First-principles data

Crystal; Symmetry; System; Theory; Electronic density of states near the Fermi level (within about 0.4 eV) [states/eV per atom]
ordered Mg0.5Zn1.5Ga; Immm; In_{Mg} center, 1-in-6 replacement; r2SCAN meta-GGA; 0.274